ordered GeS0.375Se0.625 (space group C2/m) (at p = 1 GPa) was studied in PET-OMat-S (machine-learned potential), where its volume equals 21 Å³/atom.
Na2CoGaF7 (sodium cobalt gallium fluoride) (space group Imma) was studied in PBE+U, where its volume equals 13 Å³/atom.
scheelite SrWO4 was studied in rev-vdW-DF2, where its volume equals 15 Å³/atom.
RhIrAl2 intermetallic (space group P4/mmm) was studied in MACE-MPA-0 (machine-learned potential), where its volume equals 14 Å³/atom.
GeSc2Se2Te2 (space group I-4m2) was studied in WC, where its volume equals 25 Å³/atom.
In2PI (space group P3m1) was studied in DFT (LDA), where its volume equals 27 Å³/atom.
Within DFT-PBE, SnSi2 (tin silicide) (space group Imma) is found to have a volume of 25 Å³/atom.
ordered In0.25Ga0.75S (space group P3m1) was studied in rVV10, where its volume equals 23 Å³/atom.
InBN2 (space group R3m) was studied in AM05, where its volume equals 11 Å³/atom.
HfPtSe4 (hafnium platinum selenide) (space group P2/m) was studied in PBE+D3(BJ), where its volume equals 22 Å³/atom.
Within DFT (LDA), LiNCO (space group R3m) is found to have a volume of 10 Å³/atom.
Within DFT (r2SCAN), LaGaSb2 (lanthanum gallium antimonide) (space group C2221) is found to have a volume of 28 Å³/atom.
HfNbSi2O8 (space group I-4m2) was studied in MACE-MPA-0 (machine-learned potential), where its volume equals 11 Å³/atom.
Within DFT-PBEsol, ordered WGe0.5Si1.5 (space group Cm) (uniaxial strain ∥ [001]: +2%) is found to have a volume of 14 Å³/atom.
WVO4 (tungsten vanadium oxide) (space group Cmmm) (uniaxial strain ∥ [010]: -0.5%) was studied in DFT-PBE, where its volume equals 11 Å³/atom.
Within DFT-PBEsol, BaCaHfZrO6 (space group Pmmm) (at p = 3 GPa) is found to have a volume of 14 Å³/atom.